Relaxed structures from a DFT study of Fe on Ga's site next to Zr on Ga's site in Ga2O3 (C2/m)

They can include metastable forms and reference structures, such as a clean host or a free molecule. Learned potentials proposed many of the starting structures, and made any amorphous part.

A periodic cell (FeGa66O102Zr, net moment 4 μB), relaxed in r2SCAN:
170
Lattice="-3.3555 -4.5596 -11.2827 -1.3864 -12.1589 5.6413 -10.8701 6.0794 -5.6413" pbc="T T T"
Ga -13.533 -1.52 -15.258
Ga -13.518 1.52 -15.257
O -13.06 -4.561 -13.495
O -13.05 -1.526 -13.491
O -13.059 1.521 -13.484
Ga -10.19 -3.044 -12.952
Ga -10.184 -0.006 -12.943
O -9.187 -4.558 -12.652
O -9.195 -1.53 -12.658
Ga -13.414 -6.079 -12.337
Ga -13.424 -3.041 -12.339
Ga -13.403 -0.006 -12.333
O -11.518 -6.078 -11.656
O -11.526 -3.045 -11.651
O -5.384 -4.555 -11.637
O -11.526 -0.004 -11.643
O -7.427 -6.075 -10.98
O -13.579 -7.606 -10.937
O -13.59 -4.559 -10.939
O -7.441 -3.049 -10.938
O -13.582 -1.524 -10.932
Ga -11.696 -7.618 -10.253
Ga -11.706 -4.554 -10.265
Ga -11.702 -1.509 -10.252
Ga -11.692 -10.648 -10.23
Ga -5.552 -6.078 -10.229
Ga -5.544 -3.037 -10.24
Ga -11.692 1.521 -10.234
O -9.792 -7.631 -9.933
O -3.643 -6.075 -9.909
O -9.795 -4.554 -9.901
O -9.797 -1.503 -9.924
O -9.793 1.516 -9.897
Ga -8.809 -6.106 -9.764
Ga -8.8 -3.016 -9.684
Ga -8.773 -9.144 -9.61
Ga -8.785 0.007 -9.627
O -12.053 -12.166 -9.07
O -12.06 -9.13 -9.086
O -5.891 -7.595 -9.078
O -12.086 -6.082 -9.131
O -5.885 -4.549 -9.073
O -12.068 -3.032 -9.106
O -5.905 -1.525 -9.079
O -12.058 0 -9.08
O -12.048 3.04 -9.074
O -8.203 -6.073 -8.049
O -8.266 -9.218 -7.88
O -8.336 -2.964 -7.899
O -8.316 -12.181 -7.84
O -8.327 0.017 -7.85
Ga -11.713 -6.118 -7.351
Ga -5.442 -13.679 -7.3
Ga -5.451 -10.641 -7.304
Ga -11.578 -9.125 -7.312
Ga -5.465 -7.601 -7.29
Ga -5.366 -4.555 -7.311
Ga -11.661 -3.006 -7.33
Ga -5.445 -1.517 -7.309
Ga -11.582 0.006 -7.309
Ga -11.57 3.041 -7.305
O -10.649 -7.571 -7.059
O -10.718 -4.575 -7.068
O -4.448 -12.16 -7.024
O -10.588 -10.644 -7.017
O -4.459 -9.119 -7.023
O -4.432 -6.095 -7.021
O -4.423 -3.017 -7.019
O -10.6 -1.529 -7.03
O -10.583 1.519 -7.018
O -10.577 4.558 -7.017
Zr -8.692 -4.661 -6.756
Ga -8.666 -13.682 -6.687
Ga -8.664 -10.641 -6.685
Fe -8.697 -7.61 -6.684
Ga -2.52 -3.034 -6.686
Ga -8.686 -1.472 -6.679
Ga -8.674 1.535 -6.69
O -6.772 -13.69 -5.995
O -6.759 -10.666 -5.985
O -12.908 -9.125 -5.993
O -12.944 -6.076 -5.976
O -6.697 -4.545 -5.991
O -6.783 -1.519 -6.009
O -6.784 1.518 -5.997
O -6.744 -7.574 -5.944
O -8.834 -12.188 -5.28
O -2.706 -4.559 -5.287
O -8.832 -2.982 -5.265
O -2.704 -1.518 -5.284
O -8.842 0.009 -5.287
O -8.84 3.038 -5.279
O -8.822 -9.227 -5.241
O -8.819 -6.017 -5.15
Ga -6.939 -12.161 -4.595
Ga -6.956 -9.13 -4.593
Ga -13.073 -7.604 -4.587
Ga -6.922 -3.024 -4.58
Ga -6.945 0.008 -4.603
Ga -6.953 3.04 -4.587
Ga -6.911 -6.113 -4.532
O -5.021 -15.196 -4.263
O -5.025 -12.168 -4.257
O -11.16 -7.61 -4.271
O -11.163 -4.553 -4.285
O -5.02 -3.033 -4.266
O -11.169 -1.517 -4.275
O -5.038 0.003 -4.265
O -11.165 1.522 -4.273
O -5.035 -9.126 -4.249
O -5.011 -6.084 -4.241
Ga -4.026 -13.68 -3.971
Ga -4.042 -10.644 -3.972
Ga -10.161 -9.134 -3.978
Ga -4.033 -7.613 -3.971
Ga -4.031 -4.557 -3.978
Ga -10.177 -3.029 -3.969
Ga -4.036 -1.512 -3.987
Ga -10.181 0.003 -3.981
Ga -10.205 -6.085 -3.927
O -7.279 -10.657 -3.424
O -7.298 -7.621 -3.402
O -7.255 -4.547 -3.431
O -7.289 -1.508 -3.442
O -7.304 1.516 -3.439
O -3.544 -13.667 -2.2
O -3.564 -10.641 -2.196
O -9.71 -9.113 -2.198
O -3.565 -7.608 -2.195
O -9.707 -6.08 -2.177
O -3.563 -4.561 -2.207
O -9.697 -3.042 -2.206
O -3.551 -1.516 -2.225
O -3.566 1.519 -2.211
Ga -6.833 -10.64 -1.657
Ga -6.827 -1.514 -1.674
Ga -6.827 -7.603 -1.636
Ga -6.815 -4.551 -1.65
O -5.84 -12.16 -1.364
O -5.839 -9.125 -1.354
O -5.832 -6.079 -1.376
O -11.96 -4.559 -1.382
O -5.824 -3.026 -1.378
Ga -3.905 -3.04 -1.067
Ga -3.908 -0.001 -1.071
Ga -3.947 -12.157 -1.031
Ga -3.942 -9.119 -1.032
Ga -10.058 -7.603 -1.032
Ga -3.924 -6.078 -1.042
Ga -10.056 -4.558 -1.037
O -2.04 -6.08 -0.359
O -8.166 -4.561 -0.365
O -2.03 -3.037 -0.358
O -2.061 -9.111 -0.344
O -8.171 -7.606 -0.346
O -4.091 -4.553 0.35
O -4.103 -10.634 0.368
O -4.102 -7.594 0.368
O -10.22 -6.083 0.364
Ga -2.214 -10.636 1.06
Ga -2.213 -7.595 1.054
Ga -2.208 -4.556 1.051
O -6.433 -9.117 1.383
O -6.435 -6.091 1.357
Ga -5.44 -10.632 1.666
Ga -5.436 -7.598 1.676
O -2.543 -12.16 2.212
O -2.556 -9.119 2.211
O -2.542 -6.082 2.201
Ga -2.082 -12.159 3.987
